{"compound": "ordered Mg0.25Cd0.75Te", "space_group": "P-43m", "method": "r2SCAN meta-GGA", "crystallographic density Dx [g/cm3]": 5.19, "E_hull (compound itself excluded from the hull) [meV per atom]": 2, "E_coh per atom [eV/atom]": 2.44}
{"compound": "barium metatantalate", "space_group": "Pbam", "method": "r2SCAN meta-GGA", "crystallographic density Dx [g/cm3]": 7.92, "E_hull (compound itself excluded from the hull) [meV per atom]": -47, "E_coh per atom [eV/atom]": 7.17, "observed": "BaTa2O6 (hexagonal, P6/mmm): density = 7.65 g/cm³ (experimental density)"}
{"compound": "In1 Se3 Y1", "space_group": "R3m", "method": "rev-vdW-DF2", "crystallographic density Dx [g/cm3]": 5.09, "E_hull (compound itself excluded from the hull) [meV per atom]": 28}
{"compound": "BaZnVF7", "space_group": "P21/c", "method": "r2SCAN+rVV10", "crystallographic density Dx [g/cm3]": 4.97, "E_hull (compound itself excluded from the hull) [meV per atom]": -2, "E_coh per atom [eV/atom]": 4.93}